DFT results

Task: estimate the DFT-r2SCAN result for Bi2 Cl1 F3 O1 in C2/m.
Answer: formation energy -2.05 eV/atom

Q: What does r2SCAN+rVV10 give for Ba1 I5 Nb1 O16 in Cc?
A: The shear modulus is 21 GPa and the Young's modulus is 53 GPa.

Task: estimate the derived from r2SCAN and from the RPA on formation and cohesion (on PBE's orbitals) result for MgTiN₂ (magnesium titanium nitride) in R3̄m.
Answer: correction by the RPA to the formation energy 0.15 eV per atom

Q: What does DFT-HSE06 give for Rb₂KAlF₆ (rubidium potassium aluminum fluoride) in Fm3̄m?
A: The calculated least direct gap is 8.90 eV.